crystal  system  method  remark  result
bare Cu(111)  surface Cu atom (bonded to 9 Cu, and to Ga of the adsorbate; level with the adsorbate-free surface's top heavy atom; one of 3 alike) beside intact adsorbed GaMe, coverage 1.14 per nm²  r²SCAN+rVV10  -  lower end of the Cu–Cu bond-length range 2.49 angstrom; Cu-Cu bond length (max) 2.56 angstrom; Cu–Ga bond length to the adsorbate 2.40 angstrom
Si(100) 2×1 with both atoms of every dimer bearing one H, and F in place of 5.1 H per nm²  cell area 1.18 nm²  r²SCAN+rVV10  this method missed its lab check on level shifts  ΔE_vac vs. the unmodified surface (referenced to the potential deep in the slab) 1.19 eV
amorphous Al2O3 with 7.2 OH per nm²  surface O atom (bonded to H and Al, and to Ga of the adsorbate; level with the adsorbate-free surface's top heavy atom) beside intact adsorbed GaMe3, coverage 0.90 per nm²  r²SCAN on r²SCAN+rVV10 geometries  one small patch, and a learned potential made the glass; the surface is metastable, as it has a lower form; a bond of the surface opens  net Bader charge of the oxygen atom in the ground state -1.43 e; Bader charge on O in the core-hole state, including the charge of the hole -1.01 e
clean Ru(0001)  reaction [C4H9S]* + Ru(PhEt)(Et-chd) → [C4H9S]Ru(PhEt)* + Et-chd (Ru(PhEt)(Et-chd) = (1-ethyl-1,4-cyclohexadiene)(ethylbenzene)ruthenium) at a full inhibitor layer of butanethiol (bound by BuSH → C4H9S* + ½ H2; 5.7 per nm²), less one molecule per cell,, A = 1.57 nm², P = 10 Pa  transition-state theory on optB88-vdW//r²SCAN+rVV10  not checked against measurements; a structure isn't fully relaxed; from a constrained structure, not a true saddle; its electronic state is in doubt; with estimated vibrations  log10 k_fwd (k_fwd in s⁻¹, adsorbed reactant) at 250 °C -34.2
the aqueous cleavage of the Si-N bond of SiH2(NH2)-NHSiH3 (a cluster model of hydrogen-rich nitride or polysilazane) by HF with H3O⁺  3 further explicit waters, etchant at 1 mol/L, its parts already together, associative path  PBE0-D3(BJ)/SMD//B3LYP-D4  this method missed its lab check; in ωB97M-V/SMD it lies below a neighboring minimum, so is no barrier from that side  ΔG(TS4) vs. separated reactants (H transfer, 25 °C) -69.0 kJ/mol
HF/SiO₂(0001) (α-quartz, 1.4 molecules nm⁻² adsorbed on the clean siloxane-bridged surface)  cell area 1.44 nm²  HSE06//r²SCAN+rVV10  a rebuilt layer, which a real surface needn't reach  highest occupied state of the slab's upper half relative to the vacuum level -9.49 eV; conduction band edge of the slab's upper half on the absolute (vacuum) scale -1.46 eV
clean W(110)  reaction Hf(NMe2)4 → C8H23HfN4* + H* (by C-H scission; Hf(NMe2)4 = tetrakis(dimethylamido)hafnium) at a full inhibitor layer of butylamine (bound by BuNH2 → C4H10N* + ½ H2; 6.1 per nm²), A = 1.48 nm², P = 10 Pa  transition-state theory on rev-vdW-DF2//r²SCAN+rVV10  not checked against measurements; from a constrained structure, not a true saddle; the inhibitors move aside, over an unknown barrier; with estimated vibrations  k_B T² d ln k/dT for the reaction from the adsorbed state at 250 °C 7.08 eV; log10 k_fwd (k_fwd in s⁻¹, adsorbed reactant) at 250 °C -59.7; log10 of the reaction probability per impingement at T = 250 °C -74.9
amorphous Si₃₆O₇₅H₆ cell representing SiO₂ with one OH per six silicon atoms  one CO2 molecule, at one supercell's bottleneck, ringed by 9 Si and 9 O atoms and centred 1.22 Å from the nearest atom of the empty host, with a closest C–O contact of 2.44 Å  PBE0-D3(BJ) on r²SCAN+rVV10 geometries  not checked against measurements; the glass is a bond-switching model; a lower path may be missing  permeation energy barrier ΔE_perm (top of the easiest pathway through the glass, with the free gas as zero) 1.32 eV; diffusion energy barrier ΔE_diff (top of the easiest pathway through the glass, with the lowest-energy site as zero) 1.73 eV
amorphous InGaZnO₄ (a-InGaZnO₄)  O atom (bonded to 1 In, 1 Ga and 2 Zn; 3.93 Å from the defect) at an O vacancy holding one H (charge -1; as H on metal; the missing O was bonded to 3 In and 1 Zn; nearest metals In at 2.1 Å, Zn at 2.3 Å, In at 2.5 Å, In at 2.8 Å and Ga at 3.0 Å)  r2SCAN  such values missed their lab check; a learned potential made the glass; it may ionize in a larger cell; metals trap two of the electrons, and in HSE06 such forms are almost never as stable as charge +1; includes a lasting rearrangement of the glass  ¹⁷O C_Q -2.31 MHz; quadrupole asymmetry parameter η 0.46
bare NiSi (010) substrate (Pnma axes, b < a, c)  surface Ni atom (bonded to 4 Si, and to C of the adsorbate; 0.3 Å above the adsorbate-free surface's top heavy atom) beside intact adsorbed CO, at a coverage of 0.89/nm²  r²SCAN ΔSCF on r²SCAN+rVV10 geometries  its lab check passed, but had no case like this; the thin slab distorts; the surface is metastable, as it has a lower form  Ni 2p3/2 binding energy shift relative to the substrate peak -0.05 eV; Ni 2p3/2 CLS in the initial-state approximation, relative to the substrate peak -0.04 eV; final-state (screening) contribution to the Ni 2p3/2 binding energy shift from the substrate line -0.01 eV
hydrogen adatom on molybdenum (110)  -  transition-state theory on PBEsol with r²SCAN+rVV10's prefactor  the same calculation in r2SCAN+rVV10 missed its lab check on barriers  single-path hopping rate in the most favourable direction at 25 °C 1.8e+11 s⁻¹; single-path hopping rate in the most favourable direction at 100 °C 4.3e+11 s⁻¹
an isolated pair of neutral Na and Cs atoms  lowest electronic state found, head-on collision, by centre-of-mass energy  scalar-relativistic r²SCAN  not checked against measurements; the basis may hold a barely bound electron too tightly  minimum interatomic separation R_min in a collision at 3000 eV 0.351 angstrom
Mg-Si co-doped wurtzite AlN with 16.7% Mg and 16.7% Si on the cation sites  σ = 0, single SQS configuration, Al₃₂Mg₈Si₈N₄₈  r²SCAN+rVV10  -  density (ρ) 3.227 g/cm^3; effective polar phonon frequency normal to the c axis 654 cm^-1; effective IR-active phonon frequency for E ∥ c 606 cm^-1
gaseous CF3SH  name: trifluoromethanethiol  CCSD(T)//ωB97X-D3(BJ)  not checked against measurements  adiabatic electron affinity (anion is a weakly bound complex of fragments) 0.83 eV; VDE of the anion (dissociated into weakly bound fragments) 2.56 eV
freestanding (110)-oriented nonpolar Pbcn HfO₂ thin film with a thickness of 4 cation layers  indices in the a, b, c = 4.9, 5.7, 5.2 Å setting, adsorbate-free  r²SCAN+rVV10  not checked against measurements  average Bader charge per cation in cation layer 1 from each surface, both sides averaged 2.61 e; average Bader charge per cation in cation layer 2 from each surface, both sides averaged 2.67 e
aqueous half-reaction [VO3Cl]²⁻ + H2O + H⁺ + e⁻ ⇌ [VOCl(OH)3]²⁻  -  LC-ωPBE-D3(BJ)/SMD//B3LYP-D4 with no outer waters  the same calculation in ωB97M-V/SMD missed its lab check; the method's mean absolute error on like measurements is 0.44 V  standard half-cell reduction potential versus SHE 0.58 V